* tetragonal Ti2CN in I4_1/amd, tetragonal, W_i, ordered phase of the alloy: optB86b-vdW on r2SCAN geometries (remark: not checked against measurements; it pushes an atom of Ti off its site) impurity formation energy of W with μ_W = E_bulk(W) 10.24 eV
* amorphous GeSe2 with one added Mo atom, q = 0, average of the lowest-energy sites of the cells: r2SCAN+rVV10 on r2SCAN geometries (remark: not checked against measurements; a learned potential made the glass; the guest binds to a flaw of the glass in some cells; the glass settled further in some cells) E_sol vs. bulk Mo -0.15 eV, solution energy with a gas-phase Mo atom as reference -6.14 eV
* cubic titanium(IV) carbide in Fm-3m, cubic, Pt_C, rich limits from the elemental reference phases or the onset of spontaneous vacancy formation, neglecting secondary compound phases: PBEsol on r2SCAN geometries (remark: not checked against measurements) Pt impurity formation energy in the Ti-rich limit, referenced to bulk Pt 4.22 eV, Pt impurity formation energy in the C-rich limit, referenced to bulk Pt 4.89 eV
* SiOₓ (amorphous, x = 1.75, cell formula Si40O70), one H2O molecule, lowest-energy site in one cell, centered 2.82 Å from the nearest atom of the pristine glass, shortest contact H–O 2.11 Å: PBE0-D3(BJ) on r2SCAN+rVV10 geometries (remark: not checked against measurements; the glass is a bond-switching model) ΔE_sol (free gas → dissolved state, negative if exothermic) -0.53 eV